Calculated properties

With RPBE on rescaled rev-vdW-DF2 geometries, we obtain for substitutional O at the Al site 4.9 Å below the Al/Sc-terminated Al3Sc(111) surface (O shifts off the site during geometry optimization) (remark: the same calculation in rev-vdW-DF2 missed its lab check on pure metals) a substitution energy (O taken from gaseous H2O minus H2, Al returned to solid Al) of 0.80 eV.
Calculations on NF3 on the monoclinic HfO2(-111) facet, hydroxylated with 2.3 terminal and 2.3 bridging OH per nm² and carrying 2.3 H2O per nm² (intact molecule, surface coverage 0.76 nm^-2) with HSE06-D3//r2SCAN+rVV10 (remark: not checked against measurements; at best metastable, as a reacted form is lower in r2SCAN+rVV10) yield an adsorption energy (negative if bound) of -0.31 eV.
With r²SCAN, we obtain for heavily bismuth-doped 3C-SiC (F-43m, doping concentration 3.0×10²¹ cm⁻³, 6.25% C-site substitution) (periodic dopants in charge state q = 0, undoped lattice parameters from r2SCAN, w/o SOC) (remark: the same calculation in HSE06 missed its lab check; the mass is rough, as the band is strongly mixed) an optical effective mass of the electrons of 0.393 m_e and a unscreened plasma energy of 3.26 eV.
With harmonic transition-state theory on r2SCAN+rVV10//rev-vdW-DF2, we obtain for the splitting of the PH adsorbate into hydrogen and phosphorus adatoms on the silicon-terminated (011) face of PtSi (unit-cell edges b < a < c) (remark: the same calculation in rev-vdW-DF2 missed its lab check on barriers) a log10 of the forward rate constant in s⁻¹ (200 °C) of 7.1, a log10 of the forward rate constant in s⁻¹ (300 °C) of 8.1, a log10 of the forward rate constant in s⁻¹ (400 °C) of 8.8 and a log10 of the backward rate constant in s⁻¹ (300 °C, per site at unit coverages) of 5.7.
With ωB97X-D3(BJ), we obtain for gaseous TiOBr2⁺ (doublet, cation of: dibromooxotitanium) a zero-point energy of 0.141 eV.
Calculations on an O atom (bonded to 1 Ga and 3 Zn at 1.96 to 2.02 Å) in gallium zinc oxide (amorphous, 2 Ga per 1 Zn) (pristine structure from quench run 2) with HSE06 on r2SCAN geometries (remark: such values missed their lab check; a learned potential made the glass) yield a quadrupole coupling C_Q of ¹⁷O of 3.41 MHz.
Calculations on the reaction Mg(C5H5)2(g) → MgC5H5* + C5H5* (dissociative adsorption; MgC5H5 goes to the In atom and C5H5 to the P atom) at two top atoms that surface each other across a trough (bare In and bare P) on clean (110) surface of InP (1.47 nm² supercell) with r2SCAN+rVV10 yield a zero-point correction to the activation barrier (from an intermediate) of -0.02 eV, a zero-point correction to the transition-state energy (relative to the separated reactants) of -0.02 eV, a zero-point correction to the adsorption energy before reaction of 0.00 eV and a zero-point correction to the reaction energy (from the separated reactants to the product) of 0.00 eV.
With r2SCAN+rVV10, we obtain for a substrate-free ultrathin film of anatase-type TiO2 (parent space group I41/amd, (001) orientation, 6 cation layers) (under -2% biaxial strain, clean surfaces) (remark: not checked against measurements) a spacing between cation layers 1 and 2 (counted from the surface, mean of both faces) of 2.393 Å, a spacing between cation layers 2 and 3 (counted from the surface, mean of both faces) of 2.466 Å and a spacing between cation layers 3 and 4 (counted from the surface, mean of both faces) of 2.456 Å.